Simulation summary

BaCaRh₆Ge₄ (P6/mmm)
functional: HSEsol
remark: doubtful: the cell and its end members may not have kept one structure
alloy formation enthalpy from the P6/mmm parent compounds BaRh₃Ge₂ and CaRh₃Ge₂: 11.82 meV/atom